## BiMg2MnO6 (P1)
r2SCAN+U results
formation energy: -2.07 eV/atom

## BiBO$_{3}$ (No. 14)
r2SCAN results
formation energy: -1.99 eV/atom

## strontium gallium sulfide SrGa$_{2}$S$_{4}$ (No. 66)
r2SCAN results
formation energy: -1.36 eV/atom

## GaS (R3m)
r2SCAN+D4 results
formation energy: -0.78 eV/atom
expt.: GaS (hexagonal, P63/mmc): formation enthalpy = -209.2 kJ/mol (298 K)

## Gd2Cu2As3O (P21/m)
r2SCAN results
formation energy: -1.39 eV/atom

## chalcopyrite LiInSe2 (I-42d)
r2SCAN results
formation energy: -1.05 eV/atom

## vanadium ruthenium nitride V$_{2}$RuN (No. 194)
r2SCAN results
formation energy: -0.80 eV/atom

## TaBO4 (I41/amd)
HSE06 results
formation energy: -2.80 eV/atom

## intermetallic CaNiSn$_{3}$ (No. 107)
r2SCAN results
formation energy: -0.36 eV/atom

## thallium gallium fluoride Tl$_{3}$GaF$_{6}$ (No. 225)
r2SCAN+rVV10 results
formation energy: -2.35 eV/atom

## K$_{2}$ZnSi$_{2}$O$_{6}$ (No. 20)
r2SCAN results
formation energy: -2.58 eV/atom

## intermetallic Ca$_{5}$Ga$_{3}$ (No. 140)
r2SCAN results
formation energy: -0.43 eV/atom

## intermetallic Zr$_{6}$ZnBi$_{2}$ (No. 189)
r2SCAN+rVV10 results
formation energy: -0.43 eV/atom

## chalcopyrite CuGaS$_{2}$
r2SCAN0 results
formation energy: -0.83 eV/atom

## GaTi3N2 (P63/mmc)
r2SCAN results
formation energy: -1.52 eV/atom

## Y2Ti2O5S2 (I4/mmm)
r2SCAN results
formation energy: -3.21 eV/atom

## normal spinel MgAl$_{2}$O$_{4}$
r2SCAN+rVV10 results
formation energy: -3.30 eV/atom
expt.: formation enthalpy = -2306.2 kJ/mol (298 K)

## Ca3Mg2Zn9 (Immm)
r2SCAN results
formation energy: -0.26 eV/atom

## Ni6GeO8 (Fm-3m)
r2SCAN+U results
formation energy: -1.39 eV/atom

## lanthanum magnesium nitride La$_{3}$MgN (No. 221)
r2SCAN results
formation energy: -0.71 eV/atom

## Mg$_{2}$Si$_{2}$As$_{3}$P (No. 5)
r2SCAN+rVV10 results
formation energy: -0.43 eV/atom

## Zr6RhBi2 (P-62m)
r2SCAN results
formation energy: -0.52 eV/atom

## gold selenide Au$_{2}$Se$_{3}$ (No. 43)
r2SCAN+rVV10 results
formation energy: 0.13 eV/atom

## KSrNb2O6F (Ima2)
r2SCAN results
formation energy: -3.11 eV/atom

## strontium copper manganese oxide SrCu$_{3}$Mn$_{4}$O$_{12}$ (No. 204)
r2SCAN+U+rVV10 results
formation energy: -1.73 eV/atom

## CuAu-type NiPt
r2SCAN results
formation energy: -0.13 eV/atom
expt.: Pt0.5Ni0.5 (alloy, Fm-3m): formation enthalpy = -9.264 kJ/mol, or -0.09601 eV/atom (298 K, solid solution, from solid Pt and Ni)

## L12 TiZn3 (Pm-3m)
r2SCAN results
formation energy: -0.23 eV/atom

## AgCdInS3 (Cc)
r2SCAN+rVV10 results
formation energy: -0.62 eV/atom

## intermetallic Hf$_{2}$TaMn$_{3}$ (No. 164)
r2SCAN results
formation energy: 0.00 eV/atom

## intermetallic RuAgSn$_{4}$ (No. 97)
r2SCAN+rVV10 results
formation energy: 0.01 eV/atom

## silver copper iron oxide Ag$_{2}$CuFeO$_{4}$ (No. 10)
r2SCAN+U results
formation energy: -0.87 eV/atom

## NbS$_{2}$BrCl (No. 2)
r2SCAN+rVV10 results
formation energy: -1.15 eV/atom